DFT results

We ran evGW0@r²SCAN on Ca4SeSF4 (C2/m) and found that its calculated electronic band gap is 5.3 eV.
When Sc2Co3Ga (R-3m) (at 2.5 GPa) is calculated with CHGNet 0.3.0 (machine-learned potential), the lowest optical-branch frequency at the BZ center (negative for an imaginary mode) is 20.47 cm⁻¹.
We ran DFT (PBEsol) on Ga$_7$P$_2$N$_4$Sb (R3m) and found that its mean atomic volume is 16 Å³ per atom.
When ordered Al$_{0.5}$Ga$_{0.5}$ (R$\bar{3}$m) (in the MgGa lattice) is calculated with hybrid DFT (HSE06), the calculated electronic band gap is 0.0 eV.